DFT results

1. LiBeB (P2₁/m, monoclinic): phonons alone in r²SCAN, at 300 K r2SCAN electron mean free path at room temperature, including any spin-orbit correction 22.3 nm, r2SCAN electron-phonon resistivity at room temperature, SOC-corrected where applicable 12.67 μΩ cm
2. Zr₄N (Cmce, orthorhombic): phonons alone in r²SCAN, at 300 K r2SCAN electron mean free path at room temperature, including any spin-orbit correction 5.8 nm, phonon-limited electrical resistivity at room temperature 52.70 μΩ cm
3. Rh₇B₃ (P6₃mc, hexagonal): phonons alone in r²SCAN, at 300 K r2SCAN electron mean free path at room temperature, including any spin-orbit correction 1.4 nm, phonon-limited electrical resistivity at room temperature 109.31 μΩ cm; vs experimental value: resistivity = 88 μΩ cm (293 K)
4. Y₃Se₂S₂ (C2/m, monoclinic): phonons alone in r²SCAN, at 300 K r2SCAN electron mean free path at room temperature, including any spin-orbit correction 8.6 nm, r2SCAN electron-phonon resistivity at room temperature, SOC-corrected where applicable 38.42 μΩ cm
5. Y₂MgS₃ (P3̄m1, trigonal): phonons alone in r²SCAN, at 300 K r2SCAN electron mean free path at room temperature, including any spin-orbit correction 5.5 nm, r2SCAN electron-phonon resistivity at room temperature, SOC-corrected where applicable 54.62 μΩ cm
6. AuPb3 (I-42m): the Boltzmann equation for a metal (on r²SCAN's electron-phonon coupling, with PBEsol's spin-orbit correction) r2SCAN electron mean free path at room temperature, including any spin-orbit correction 1.6 nm, phonon-limited electrical resistivity at room temperature 180.48 μΩ cm, r2SCAN resistivity of a square wire of width 8 nm at room temperature, including any spin-orbit correction 126.7 μΩ cm, r2SCAN Drude scattering time τ of electrons at room temperature, including any SOC correction 2.8 fs, resistivity along the most resistive direction divided by that along the least resistive (r²SCAN, any spin-orbit correction included) 2.24, r2SCAN electron-phonon resistivity at room temperature in the lowest-resistivity direction, including any SOC correction 113.89 μΩ cm
7. AuGa (Pnma, orthorhombic): the Boltzmann equation for a metal (on r²SCAN's electron-phonon coupling, with PBEsol's spin-orbit correction) r2SCAN electron mean free path at room temperature, including any spin-orbit correction 9.1 nm, r2SCAN electron-phonon resistivity at room temperature, SOC-corrected where applicable 16.20 μΩ cm, r2SCAN resistivity of a square wire of width 8 nm at room temperature, including any spin-orbit correction 20.3 μΩ cm, Drude relaxation time at room temperature 8.08 fs, resistivity along the most resistive direction divided by that along the least resistive (r²SCAN, any spin-orbit correction included) 1.82, r2SCAN electron-phonon resistivity at room temperature in the lowest-resistivity direction, including any SOC correction 12.50 μΩ cm
8. Sc₄SeS₄ (C2/m, monoclinic): phonons alone in r²SCAN, at 300 K r2SCAN electron mean free path at room temperature, including any spin-orbit correction 4.6 nm, phonon-limited electrical resistivity at room temperature 45.87 μΩ cm
9. LiOsGe₄ (I4/mcm, tetragonal): the Boltzmann equation for a metal (on r²SCAN's electron-phonon coupling, with PBEsol's spin-orbit correction) r2SCAN electron mean free path at room temperature, including any spin-orbit correction 3.9 nm, phonon-limited electrical resistivity at room temperature 62.31 μΩ cm, r2SCAN resistivity of a square wire of width 8 nm at room temperature, including any spin-orbit correction 36.6 μΩ cm, r2SCAN Drude scattering time τ of electrons at room temperature, including any SOC correction 6.0 fs, resistivity along the most resistive direction divided by that along the least resistive (r²SCAN, any spin-orbit correction included) 4.18, r2SCAN electron-phonon resistivity at room temperature in the lowest-resistivity direction, including any SOC correction 30.70 μΩ cm
10. TiRh2Be (Fm-3m): phonons alone in r²SCAN, at 300 K r2SCAN electron mean free path at room temperature, including any spin-orbit correction 57.7 nm, r2SCAN electron-phonon resistivity at room temperature, SOC-corrected where applicable 10.22 μΩ cm
11. Sc6Sb5Se (C2/m): the Boltzmann equation for a metal (on r²SCAN's electron-phonon coupling, with PBEsol's spin-orbit correction) r2SCAN electron mean free path at room temperature, including any spin-orbit correction 15.6 nm, r2SCAN electron-phonon resistivity at room temperature, SOC-corrected where applicable 20.97 μΩ cm, r2SCAN resistivity of a square wire of width 8 nm at room temperature, including any spin-orbit correction 62.1 μΩ cm, r2SCAN Drude scattering time τ of electrons at room temperature, including any SOC correction 24.9 fs, maximum-to-minimum directional resistivity ratio 1.06, ρph(300 K) along the most conductive axis 20.36 μΩ cm
12. LaCuAl6 (P4/mmm): phonons alone in r²SCAN, at 300 K r2SCAN electron mean free path at room temperature, including any spin-orbit correction 11.6 nm, phonon-limited electrical resistivity at room temperature 22.93 μΩ cm
13. Zr₄SiC₂ (Cmcm, orthorhombic): phonons alone in r²SCAN, at 300 K r2SCAN electron mean free path at room temperature, including any spin-orbit correction 4.3 nm, r2SCAN electron-phonon resistivity at room temperature, SOC-corrected where applicable 47.42 μΩ cm
14. Y4NiS3 (P2/c): phonons alone in r²SCAN, at 300 K r2SCAN electron mean free path at room temperature, including any spin-orbit correction 4.6 nm, r2SCAN electron-phonon resistivity at room temperature, SOC-corrected where applicable 92.51 μΩ cm
15. TlCu₂Te₂ (I4/mmm, tetragonal): the Boltzmann equation for a metal (on r²SCAN's electron-phonon coupling, with PBEsol's spin-orbit correction) r2SCAN electron mean free path at room temperature, including any spin-orbit correction 6.6 nm, phonon-limited electrical resistivity at room temperature 44.39 μΩ cm, r2SCAN resistivity of a square wire of width 8 nm at room temperature, including any spin-orbit correction 46.9 μΩ cm, r2SCAN Drude scattering time τ of electrons at room temperature, including any SOC correction 10.5 fs, resistivity along the most resistive direction divided by that along the least resistive (r²SCAN, any spin-orbit correction included) 4.40, r2SCAN electron-phonon resistivity at room temperature in the lowest-resistivity direction, including any SOC correction 32.96 μΩ cm
16. beta-Nb₂N (P3̄1m, trigonal): phonons alone in r²SCAN, at 300 K r2SCAN electron mean free path at room temperature, including any spin-orbit correction 5.0 nm, phonon-limited electrical resistivity at room temperature 32.86 μΩ cm; vs experimental value: Nb2N (phase not stated): resistivity = 142 μΩ cm (293 K)